DFT results

| crystal | space group | method | result |
|---|---|---|---|
| cubic Hf1 N4 Ti3 | #221 | r2SCAN | volumetric mass density 7.76 g/cm^3; decomposition energy ΔEd (compound minus competing phases) 38 meV/atom; cohesive energy per atom 6.86 eV per atom; Fermi-level density of states 0.41 per eV per atom |
| orthorhombic Ag1 Al6 Ga1 In8 O24 | #38 | r²SCANh | volumetric mass density 6.15 g/cm^3 |